DFT results

| Formula | Symmetry | Case | Functional | Remark | Result |
|---|---|---|---|---|---|
| CdAl4SbAs2PSe | Pm | - | DD-r2SCANH | - | computed band gap 1.71 eV |
| BeCdHgTe3 | Cm | neutral H at an interstitial site (H(i)), 36-atom cell, from the pure elements | r²SCAN | doubtful | formation energy 1.76 eV |
| Fr2ThI6 | P-3m1 | (10-10) slab, 21.8 Å film | MS2 | - | electron affinity 2.37 eV |
| TiSi4C5 | I-4 | neutral antisite Si on the C sublattice (SiC) (next to 4 Si), 40-atom cell | HSE | - | mean outward shift of the defect site's first shell of neighbours 0.296 Å; largest shift of a host atom 0.296 Å |
| TiZrCN | R3m | F substituting for N, 1 in 7 | BLYP | - | density of states within about 0.4 eV of the Fermi level 0.317 states/eV per atom |
| TiZn | P4/mmm | (101) slab, 18.0 Å film | MS-B86bl | - | computed band gap 0.00 eV |
| Rh2Pt | I4/mmm | (110) slab, 9.5 Å film | HSE | - | density of states within about 0.2 eV of the Fermi level 1.082 states/eV per atom |
| ramsdellite titanium dioxide | Pnma | Na-for-Ti substitution (NaTi), 1 in 8 | r²SCAN | - | substitution energy 10.65 eV |
| Hf3CN2 | P4/mmm | neutral N vacancy (VN) (site 1 of 3), 48-atom cell | SG4 | - | density of states within about 0.4 eV of the Fermi level 0.260 states/eV per atom |
| BaCu8P4 | P-1 | (100) surface, 10.1 Å film | HSE | - | work function 4.81 eV |
| V5B2P | I4/mcm | neutral P vacancy (Vac(P)), 32-atom cell | HSE | - | density of states within about 0.4 eV of the Fermi level 0.326 states/eV per atom |
| Ca5Al4 | C2/m | neutral Al vacancy (VAl) (next to 1 Al), 36-atom cell, Al-rich | r²SCAN | - | formation energy 0.82 eV |
| Mg3TiRh4 | P4/mmm | - | GGA-PBEsol | - | density of states within about 0.4 eV of the Fermi level 0.416 states/eV per atom |
| AlB2-type molybdenum diboride | - | Zr-for-Mo substitution (ZrMo), 1 in 18 | HISS | - | density of states within about 0.4 eV of the Fermi level 0.370 states/eV per atom |
| LaYBiTe | R3m | - | LDA | - | density of states within about 0.4 eV of the Fermi level 0.410 states/eV per atom |
| MnRu2As | Fm-3m | - | PET-OMat-S (machine-learned potential) | without LO-TO splitting | highest zone-center phonon 247 cm-1 |
| Mg2CdZnS4 | P3m1 | neutral S vacancy (site 4 of 8), 48-atom cell, from the pure elements | GGA-PBEsol | - | formation energy 3.31 eV |
| Pt4S3Te5 | P3m1 | Se-for-Te substitution (SeTe) (site 2 of 5), 1 in 20 | HSE06+D3(BJ) | - | substitution energy 0.04 eV |
| FrLuS2 | R-3m | (11-20) slab, 4.0 Å film | r2SCAN+SOC | - | surface energy 0.34 J/m2 |
| Rb2TeBr4I2 | I4/m | (101) surface, 6.4 Å film | GGA-PBEsol | - | ionization potential 6.08 eV |
| Pt3Au | Pmmm | (110) slab, 6.9 Å film | TASK | - | work function 5.40 eV |
| Zr2MoAu | P4/mmm | (110) slab, 7.2 Å film | optB88-vdW | - | work function 4.43 eV |
| RhPd7 | Fm-3m | neutral Rh vacancy (VRh), 32-atom cell | HSE | - | density of states within about 0.4 eV of the Fermi level 1.259 states/eV per atom |
| KLiCrO4 | I-4 | (100) slab, 5.5 Å film | GGA-PBEsol | - | electron affinity 2.73 eV |
| Ca2SF2 | P-3m1 | (11-20) slab, 9.7 Å film | r²SCAN | - | ionization potential 4.77 eV |
| perovskite SrIrO3 | Pnma | - | r²SCAN | - | formation energy -1.79 eV/atom |
| Gd2GeO5 | P2_1/c | Sc-for-Ge substitution (ScGe), 1 in 4 | GGA-PBEsol | - | lattice constant a 9.316 Å; lattice constant b 7.085 Å; lattice constant c 6.781 Å; mean distance from the doped site to its 4 nearest neighbours 1.971 Å; change in volume per atom 3.584 % |
| SnSeTe | Pnma | - | GGA-PBEsol | - | lattice constant a 15.92 Å; lattice constant b 4.030 Å; lattice constant c 5.845 Å; density 5.761 g/cm³; mean distance to the nearest neighbour 2.802 Å; shortest distance between two atoms 2.753 Å |
| YRh3Cu2 | P6/mmm | - | r²SCAN | - | density of states within about 0.4 eV of the Fermi level 0.886 states/eV per atom |
| Mg2Al3B10 | P6/mmm | P substituting for B (site 2 of 3), 10% P | LDA | - | density of states within about 0.4 eV of the Fermi level 0.128 states/eV per atom |
| TaV2W3 | P4/mmm | - | GGA-PBEsol | - | volume 15.0 Å³/atom |
| In2Ga2AlAs5 | I-4m2 | Zn substituting for In, 1 in 6 | LDA | - | computed widest gap near the Fermi level 0.245 eV; computed gap between filled and empty levels 0.000 eV |